Simulation summary

Task: estimate the PBEsol result for the (100) surface of Cl6 Cs2 Cu1 Mn1 (I4/mmm) (d_slab = 3.6 Å).
Answer: net magnetization 0.40 μB/atom

Task: estimate the PET-MAD-S 1.6 (machine-learned potential) result for Br6 Cs1 Sb1 Sr1 (P312).
Answer: V/N 44.7 A^3/atom